crystal; symmetry; system; theory; total (electronic + ionic) dielectric constant
Li₂TiMoO₆ (lithium titanium molybdenum oxide); R3, No. 146; with the lattice vectors of Li₂HfMoO₆; GGA-PBE; 31